Calculated properties

bare a-Al₂O₃, reaction [C4H12NSi]* + Hf(NMe2)4 → NMe2* + [C4H12NSi]Hf(NMe2)3* (Hf(NMe2)4 = tetrakis(dimethylamido)hafnium) at a full inhibitor layer of (dimethylamino)trimethylsilane (bound by SiMe3(NMe2) → SiC4H12N* + CH3*; 0.9 per nm²), 1.11 nm² surface unit cell by ωB97M-V//r2SCAN+rVV10 (remark: not checked against measurements; one patch of a glass that a learned potential made) => reaction energy (from the separated reactants to the adsorbed products) -1.32 eV
monoclinic HfO2 (space group P21/c), Mg on Hf's site next to Sn on Hf's site, charge 0, atom: Sn with 6 O at 2.02 to 2.22 Å, part of the defect by r²SCAN => Bader charge of Sn (ground state) 2.51 e
Be_Al at the 180° domain wall parallel to (10-10) in hexagonal wurtzite AlN, IDB* zigzag wall, q = -1, 93 Å² of wall per defect by LDA on r2SCAN+rVV10 geometries (remark: not checked against measurements; uncorrected for its images' field, which can attract the wall) => binding energy to the wall (positive if they attract) 0.147 eV, size of its energy difference between the two domains 0.000 eV
baddeleyite (ZrO₂), titanium on the zirconium site (Ti_Zr), charge +2, spin 1, about C1 symmetry, nucleus: O with 3 Zr at 2.04 to 2.16 Å, 2.78 Å from the atom with the most spin by DD-PBE0 on HSE06 geometries (remark: a lower, rearranged state exists) => isotropic ¹⁷O hyperfine coupling a -2.42 MHz, axial ¹⁷O hyperfine coupling b (A∥ = a + 2b) -2.86 MHz, quadrupole coupling eQVzz/h of ¹⁷O 0.77 MHz, net spin on the atom (in its Voronoi cell) 0.032 electrons
an extra Sn atom in amorphous SiO2, mean over cells' lowest sites by PBEsol on r2SCAN geometries (remark: not checked against measurements; a learned potential made the glass) => transition level above valence band (+2/+1) 2.41 eV, transition level above valence band (+1/0) 3.07 eV
Al₃V (space group #139), (001) cleavage, D022 structure, cut between atomic planes 2.06 Å apart, with Al outermost on one side and V and Al on the other by r²SCAN => density of broken bonds 57.1 per nm², longitudinal elastic stiffness along the plane's normal 287 GPa
reaction RhCp(CO)2* + O* → RhCp(CO)* + CO2* on Rh(111) by RPBE//rev-vdW-DF2 (remark: a lower path, on which other bonds change too, may exist) => activation barrier from the separately adsorbed reactants 1.45 eV
Al-doped polar orthorhombic Hf₀.₅Zr₀.₅O₂ (Pca2₁) with Al on 6.25% of cation sites and charge-compensating vacancies on 1.56% of O sites, (001) film, 0% biaxial strain, one Hf₁₅Zr₁₅Al₂O₆₃ SQS by HSE06 on r2SCAN+rVV10 geometries (remark: not checked against measurements) => calculated band gap (counting any defect levels) 5.17 eV
gaseous ZnEt(SiMe3), name: ethyl(trimethylsilyl)zinc by B2GP-PLYP-D3(BJ)//ωB97X-D3(BJ) (remark: not checked against measurements) => vertical ionization energy 7.92 eV, adiabatic ionization energy 7.37 eV
the gas-phase dissociative ionization e⁻ + Al(CF3) → Al + CF3⁺ + 2 e⁻ by B2GP-PLYP-D3(BJ)//ωB97X-D3(BJ) (remark: not checked against measurements) => thermochemical threshold energy at 0 K 12.07 eV
thermal ALD of Ru on Ru(0001) from Ru(cymene)(tmm), then O2, then H2, doses: 10 Pa for 2 s then 100 Pa for 10 s then 100 Pa for 10 s, with 5 s purges, cymene: p-cymene, tmm: trimethylenemethane by a mean-field microkinetic model on r2SCAN+rVV10//rev-vdW-DF2 (worse than guessing on published processes) (remark: this model missed its lab check; the model has no sink for the precursor's carbon, so any that stays limits growth) => lowest temperature of the ALD window (scanned from 50 to 400 °C) 200 °C
acetylacetone (enol) adsorbed on amorphous SiO2 with 4.1 OH per nm², coverage 0.69 per nm², intact by ωB97M-V//r2SCAN+rVV10 (remark: the same calculation in r2SCAN+rVV10 missed its lab check; one small patch, and a learned potential made the glass; the surface is metastable, as it has a lower form) => adsorption energy (negative if bound) -1.16 eV